Cd2Hg2ZnSe5 [I-4m2, no. 119] by PET-OMAD-S (machine-learned potential) (remark: without LO-TO splitting) => highest phonon wavenumber at q = 0 (without LO–TO splitting) 203 cm^-1
Mn2CoIn [F-43m] by DFT (PBEsol) (remark: doubtful) => volume 13.3 Å³/atom
YGaSnSi [P4/mmm, no. 123], +3% (110) biaxial strain by DFT (r2SCAN) => volume 22.1 Å³/atom
MgZrIrAl [F-43m, no. 216] by HSEsol => electron band mass 1.15 m₀
WAl2Mo2C5 [R3m, no. 160] by DFT (r2SCAN) => electronic density of states near the Fermi level (within about 0.2 eV) 0.355 states/eV per atom
Ca2BiI [R-3m, no. 166] by DFT (r2SCAN) => a 4.690 Å, cell length c 22.70 Å, ρ_calc 4.793 g cm⁻³, average nearest-neighbor distance 3.225 Å
C10H10Br2N2 [P-1, no. 2], under 4 GPa by DFT-LDA => hole eff. mass (directional harmonic avg.) 2.023 m₀
TlCu2InCl6 [R-3], -2.25% uniaxial strain along [11-20] by DFT (r2SCAN) => volume 27.6 Å³/atom
Fe4CoPb2 [R-3m, no. 166] by MACE-MPA-0 (machine-learned potential) => elastic tensor component C44 16.80 GPa, Poisson's ratio (Voigt–Reuss–Hill average) 0.405, aggregate compressional wave velocity V_P 3.645 km/s, transverse sound velocity v_t of the polycrystalline aggregate 1.455 km/s, θ_D from elastic constants 196.9 K
BaIrGeO6 [P312, no. 149] by rSCAN => computed band-gap energy 0.00 eV
BaCuZn3 [Pm-3m] by SG4 => bulk modulus 53 GPa
V2Sn3SSe9 [P3m1, no. 156], constrained to the Ta2Sn3SSe9 lattice by r²SCAN+rVV10 => average nearest-neighbor distance 2.619 Å, V-site bond length averaged over the 6 nearest neighbours 2.562 Å
NbW2Mo8 [C2/m, no. 12], +2.4% (001) biaxial strain by MACE-MPA-0 (machine-learned potential) => strain-induced change in total energy 21.66 meV per atom, half-trace of the in-plane stress tensor (compression negative) 8.825 GPa
Co2Ag3Ru3 [Amm2, no. 38] by HSE03 => electronic density of states near the Fermi level (within about 0.2 eV) 0.455 states/eV per atom, spin polarization near the Fermi level -21.59 %, highest spin magnetic moment among all atomic sites 2.184 μ_B
LuNiSi2 [Cmcm, no. 63] by AM05 => electronic density of states near the Fermi level (within about 0.2 eV) 0.572 states/eV per atom
Be2Zn5S4Se3 [R3m, no. 160] by PET-MAD-S 1.6 (machine-learned potential) => Hill shear modulus 37.48 GPa, E_VRH 95.95 GPa, elastic tensor component C11 126.8 GPa, elastic tensor component C12 47.48 GPa, elastic tensor component C13 39.51 GPa, elastic tensor component C33 147.9 GPa
ordered Si0.75Ge0.25C [P3m1, no. 156] by GFN1-xTB (tight binding) => energy difference ΔE with respect to the Cm arrangement having 42% dissimilar-atom pairs 7.949 meV per atom
La3LuIn4 [P4/mmm] by DFT (r2SCAN) => electronic density of states near the Fermi level (within about 0.2 eV) 0.517 states/eV per atom
La2Pt4Al3Si [P-4m2, no. 115] by DFT (PBEsol) => formation enthalpy -1.11 eV atom⁻¹
Pb2Ge5SeTe6 [R3m, no. 160] by DFT (PBEsol) => formation enthalpy -0.18 eV atom⁻¹
LaGaN2 [P3121, no. 152], -3.6% [0001] uniaxial strain by hybrid DFT (HSE06) => computed minimum direct band gap 4.045 eV, hole eff. mass (directional harmonic avg.) 1.284 m₀, strain-induced change in total energy 11.75 meV per atom, uniaxial stress (+ tensile, − compressive) -6.874 GPa
Mo2Cr3C2 [C2/m], +2.4% uniaxial strain along [100], other dimensions held by DFT (PBEsol) (remark: doubtful: the average over energy may be far from the value at the Fermi level itself, and can even change the other way) => electronic density of states near the Fermi level (within about 0.2 eV) 0.679 states/eV per atom
MgCd3Zn2S6 [P3m1], -3% biaxial strain in the (11-20) plane, other dimensions held by hybrid DFT (HSE06) => computed band-gap energy 2.63 eV
Fe2Co3PtNi2 [Cmmm, no. 65] by PET-OMat-S (machine-learned potential) => Hill shear modulus 87.34 GPa, E_VRH 226.5 GPa, Poisson's ratio (Voigt–Reuss–Hill average) 0.297, aggregate compressional wave velocity V_P 5.328 km/s, transverse sound velocity v_t of the polycrystalline aggregate 2.865 km/s, θ_D from elastic constants 419.2 K
La4Pt2Pd2As3P [C2, no. 5], +2% biaxial strain in (001), no Poisson relaxation by DFT (PBEsol) => half-trace of the in-plane stress tensor (compression negative) 5.601 GPa
PuAl2 [P6/mmm, no. 191] by SevenNet-l3i5 (machine-learned potential) (remark: not the ground state) => Hill shear modulus 96.99 GPa, E_VRH 251.4 GPa, elastic tensor component C11 351.0 GPa, elastic tensor component C12 151.4 GPa, elastic tensor component C13 131.5 GPa, elastic tensor component C33 323.5 GPa
MoW2Se3Te3 [P3m1, no. 156], under 2 GPa by r²SCAN+rVV10 => volume 22.3 Å³/atom
MnIr2 [C2/m] by MACE-MPA-0 (machine-learned potential) (remark: not the ground state; without LO-TO splitting) => highest phonon wavenumber at q = 0 (without LO–TO splitting) 206 cm^-1
Ruddlesden–Popper Sr3V2O7 [I4/mmm, no. 139], under 1.5 GPa by DFT (PBEsol) => electronic density of states near the Fermi level (within about 0.4 eV) 0.296 states/eV per atom, highest spin magnetic moment among all atomic sites 0.033 μ_B
Pt5NiAl6 [Cmmm, no. 65] by DFT (r2SCAN) => computed band-gap energy 0.00 eV
YSc3InN5 [Imm2] by evGW0@PBEsol => strong-absorption onset (α = 10 μm⁻¹) 2.691 eV, 589 nm reflectivity 26.66 %, real refractive index (589 nm) 3.135, extinction coefficient κ (λ = 589 nm) 0.022, real refractive index (193 nm) 2.558, extinction coefficient κ (λ = 193 nm) 1.555
IrSbP [P21/c, no. 14], -0.8% (001) biaxial strain by DFT (r2SCAN) => computed band-gap energy 1.03 eV